Nb4C3 [R3m, rhombohedral]
functional: r²SCAN
first-neighbor distance r(Nb–C): 2.15 Å

ScAsS [P4/nmm, tetragonal]
functional: r²SCAN
main component V_zz of the EFG tensor at As: -26.2 ×10²¹ V/m²
electric field gradient asymmetry η at the arsenic nucleus: 0.00
As quadrupolar coupling constant C_Q (absolute value): 197 MHz
max. NQR freq. (As): 98.7 MHz
main component V_zz of the EFG tensor at S: -2.75 ×10²¹ V/m²
electric field gradient asymmetry η at the sulfur nucleus: 0.00

BiCrSe2 [P21/m, monoclinic]
functional: r²SCAN+rVV10
DOS(E_F): 0.15 per eV per atom

Mn2(CO3)3 (manganese(III) carbonate) [P-1, triclinic]
functional: r²SCAN+U
density of states effective mass for electrons: 4.2 m0
effective density of states in the conduction band at 300 K: 2.1e+20 per cm³
ΔE to next CB (same spin): 0.11 eV
m_h*: 6.0 m0
density-of-states mass m_d* for holes: 6.2 m0
VB effective density of states at 300 K: 3.9e+20 per cm³